{"compound": "Y2SnN", "space_group": "R-3m, #166", "system": "neutral vacancy on the nitrogen sublattice (V_N), 28-atom cell", "method": "vdW-DF-cx", "near-Fermi-level density of states (DOS, window half-width ≈ 0.4 eV) [states/eV per atom]": 0.419}
{"compound": "Ti3AuAl2", "space_group": "P4/mmm, #123", "system": "neutral aluminum antisite on the gold site (Al_Au), 24-atom cell", "method": "r2SCAN", "near-Fermi-level density of states (DOS, window half-width ≈ 0.4 eV) [states/eV per atom]": 0.869}
{"compound": "CaAu6Ge2", "space_group": "P4/mmm", "method": "r2SCAN", "near-Fermi-level density of states (DOS, window half-width ≈ 0.4 eV) [states/eV per atom]": 0.292}
{"compound": "Co2AlSi2", "space_group": "P-3m1, #164", "system": "aluminum-site platinum (Pt_Al), 1 in 6", "method": "SCAN+rVV10", "near-Fermi-level density of states (DOS, window half-width ≈ 0.4 eV) [states/eV per atom]": 0.421}
{"compound": "IrRh4", "space_group": "I4/m, #87", "method": "r2SCAN", "theoretical energy band gap [eV]": 0.00}
{"compound": "MgCd2HgTe4 (11-20)", "space_group": "P3m1, #156", "system": "6.9 Å film", "method": "r2SCAN", "theoretical energy band gap [eV]": 2.06}
{"compound": "Pd2Ag7", "space_group": "P-62m", "method": "HSE06", "near-Fermi-level density of states (DOS, window half-width ≈ 0.4 eV) [states/eV per atom]": 0.230}
{"compound": "PdIn", "system": "(001)-oriented slab, about 10 Å thick", "method": "HSE12s", "theoretical energy band gap [eV]": 0.00}
{"compound": "Pb5SnSe6", "space_group": "Amm2", "system": "sheet, 2 layers", "method": "HSE06", "theoretical energy band gap [eV]": 1.44}
{"compound": "half-Heusler YPdBi", "space_group": "F-43m", "system": "neutral Bi vacancy, 24-atom cell, from the pure elements", "method": "TM", "ΔEf [eV]": 4.01}
{"compound": "ZrRuPdGa", "space_group": "I-4m2, #119", "system": "neutral vacancy on the ruthenium sublattice (V_Ru), 32-atom cell, from the pure elements", "method": "PBEsol", "ΔEf [eV]": 1.19}
{"compound": "Ba2Sr4Bi3O2 (101)", "space_group": "I4/mmm, #139", "system": "9.9 Å film", "method": "HSE06", "remark": "doubtful: it includes the strain energy of another functional's geometry", "E_surf [J m-2]": 0.52}